Within DFT-r2SCAN, an isolated As impurity in C<sub>2</sub>GaZr<sub>4</sub> in No. 63 is found to have an E<sub>sol</sub>(As_C) of -1.50 eV, an E<sub>sol</sub>(As_C) at the solubility limit of 1.26 eV and an As_C defect relaxation volume ΔV<sub>rel</sub> of 16.0 Å³.
Within DFT-r2SCAN, an isolated As impurity in C<sub>2</sub>TiV in No. 166 is found to have an E<sub>sol</sub>(As_C) of 2.82 eV, an E<sub>sol</sub>(As_C) at the solubility limit of 3.01 eV and an As_C defect relaxation volume ΔV<sub>rel</sub> of 13.5 Å³.